{"formula": "YSb₃Si₄As₁₆Te₁₂", "sg": "P1", "xc": "r2SCAN meta-GGA", "bulk modulus B_0 [GPa]": 16}
{"formula": "SnGe2I6", "sg": "Fdd2", "xc": "r2SCAN+rVV10", "bulk modulus B_0 [GPa]": 13}
{"formula": "MgSeO4·3H2O", "sg": "P213", "xc": "r2SCAN meta-GGA", "bulk modulus B_0 [GPa]": 41}
{"formula": "Rh2S3", "sg": "Pbcn", "xc": "r2SCAN+rVV10", "bulk modulus B_0 [GPa]": 167}
{"formula": "Mg11V10O21", "sg": "Cm", "xc": "r2SCAN meta-GGA", "bulk modulus B_0 [GPa]": 178}
{"formula": "Zr₅Al₃C", "sg": "P6₃/mcm", "xc": "r2SCAN meta-GGA", "bulk modulus B_0 [GPa]": 108}
{"formula": "ordered Mg₀.₇₅Cd₀.₂₅S", "sg": "Cmmm", "xc": "r2SCAN+rVV10", "bulk modulus B_0 [GPa]": 83}
{"formula": "orthorhombic BiSbSe₃", "xc": "r2SCAN+D4", "bulk modulus B_0 [GPa]": 27}